Computed values

DFT-PBEsol run on alpha-GaAsO4, -2.4% uniaxial deformation along [11-20], cell otherwise fixed finished: mean distance to the nearest neighbour = 1.728 Å, shortest distance from Ga to its first shell of neighbours = 1.832 Å, longest distance from Ga to its first shell of neighbours = 1.844 Å